stannite GaZn₂CuSe₄ (I4̄2m), electron self-trapping by r2SCAN (remark: no self-trapped carrier was found) -> energy gain upon self-trapping 0.00 eV
Cs₂GeSe₄ (111̄) (C2/m), Cs-terminated, with Se beneath, from the bulk band edges by HSE06 -> E_vac − E_CBM 2.06 eV
monoclinic ZrO₂, complex of Mg substituting for Zr and Sr substituting for Zr (Mg_{Zr}–Sr_{Zr}) by r2SCAN (remark: the host may rearrange around Mg_Zr–Sr_Zr(-2)) -> binding energy E_b for (Mg_{Zr}–Sr_{Zr})′′ formed from Mg_{Zr}× + Sr_{Zr}′′ (positive means attraction) 1.25 eV
Pt₇MgGe₂ (101) (I4/mmm), terminated by half a layer of Mg, with Pt beneath by r2SCAN -> E_vac − E_F 4.60 eV